When LiCuGa₂Se₄ in I4̄2m, No. 121 (uniaxial [100] strain of +0.5%) is calculated with BEEF-vdW, the volume per atom is 23.5 Å^3/atom.